Computed values

With PBE+D3, we obtain for rutile stannic oxide (P42/mnm) ([100] axis strained by +2%, remaining dimensions unchanged) an effective mass of electrons of 0.16 m_0. As measured, unstrained SnO2 (P42/mnm) has an electron mass of 0.3 m_e (density-of-states). Calculations on PbTi2ZrO6 (I-42m) with PBEsol yield an electronic density of states near the Fermi level (within about 0.2 eV) of 0.575 states/eV per atom, a spin polarisation near the Fermi level of 29.20 % and a largest local magnetic moment (spin contribution) of 0.404 Bohr magnetons. With PBE, we obtain for trigonal Mg4As2O9 (P-3c1) (fixed Mg4Ta2O9 cell) a mean nearest-neighbour (NN) spacing of 1.937 Å and a ⟨d⟩ from the As site to its 6 NNs of 1.919 Å. Calculations on θ-aluminum oxide (-3% (001) biaxial strain) with PBE+D3 yield a hole eff. mass (directional harmonic avg.) of 4.103 m_0.